DFT results

We ran PBEsol on trigonal Gd₂CF₂ in P3̄m1, #164 and found that its calculated band gap Eg is 0.65 eV.
When triclinic Mg₂Zn₂Si₄P₃N₅ in P1, #1 (+1% uniaxial strain along [100]) is calculated with HSE06, the calculated band gap Eg is 2.77 eV.